Computed values

## splitting of the Ge–Ge bond of the SiGe model cluster GeH(SiH3)2-GeH3 with water as both reactant and solvent, 3 further explicit waters, in pure water, direct path with no adduct
LC-ωPBE-D3(BJ)/SMD//B3LYP-D4 results
remark: this method missed its lab check; ωB97M-V's barriers for Ge and SiGe are far above those from measured etch rates
Gibbs energy barrier at 25 °C (largest rise from the reactants or any minimum reached first): 205.4 kJ/mol
log10 of the Eyring rate per bond in s⁻¹ (25 °C, in pure water): -23.2

## the aqueous cleavage of the Si-O bond of SiF-O at a corner of the cage Si4O6, whose other corners bear H (a cluster model of SiO2) by OH⁻, 3 further explicit waters, etchant at 1 mol/L, associative path
LC-ωPBE-D3(BJ)/SMD//B3LYP-D4 results
remark: this method missed its lab check
Gibbs energy barrier at 25 °C (largest rise from the reactants or any minimum reached first): 42.6 kJ/mol
log10 of the Eyring rate per bond in s⁻¹ (25 °C, 1 mol/L of etchant): 5.3

## cleavage of the Si-H bond in SiF3-H by aqueous F⁻, 3 further explicit waters, etchant at 1 mol/L, an alternative to the lowest path found, associative path
ωB97M-V/SMD//B3LYP-D4 results
remark: this method missed its lab check; rough, as a constrained structure stands in for a saddle
Gibbs energy barrier at 25 °C (largest rise from the reactants or any minimum reached first): 79.1 kJ/mol

## the aqueous cleavage of the Ge-Ge bond of Ge(GeH3)(SiH3)(OH)-GeH3 (a cluster model of SiGe) by OH⁻, 3 further explicit waters, etchant at 1 mol/L, associative path
ωB97M-V/C-PCM//B3LYP-D4 results
remark: this method missed its lab check; ωB97M-V's barriers for Ge and SiGe are far above those from measured etch rates
Gibbs energy barrier at 25 °C (largest rise from the reactants or any minimum reached first): 75.2 kJ/mol
log10 of the Eyring rate per bond in s⁻¹ (25 °C, 1 mol/L of etchant): -0.4